Calculated properties

Within DFT-PBE, the (100) surface of SrCaTi2O6 (space group I-42m) (8.1 Å film) is found to have a computed band gap of 2.5 eV.